Computed values

- Ba2PdTiO6 (space group Fm-3m): r2SCAN shifted to the HSE06 gap 589 nm absorption coefficient due to k-conserving transitions 0.35 per μm, theoretical maximum power conversion efficiency of a 0.5 μm thick solar cell from direct absorption 19.6 %